HSE06 run on cubic C (space group Fd-3m), substitutional osmium, charge +1, spin 1/2, about D2d symmetry, nucleus: Os with 12 C at 1.83 to 2.59 Å, part of the defect and with the most spin (remark: transition-metal guests' couplings missed their lab check; much of the isotropic part may be the PAW potential's error; the PAW potential made test molecules' isotropic parts too large; the orbital term is left out, and may be large; the isotropic part lacks core polarization; in a test radical the isotropic part was over 25% off the all-electron value) finished: smallest-magnitude principal value of the ¹⁸⁹Os hyperfine tensor = -4.57 MHz, principal ¹⁸⁹Os hyperfine coupling constant (second largest in magnitude) = -232 MHz, strongest principal component of the osmium-189 hyperfine interaction = -232 MHz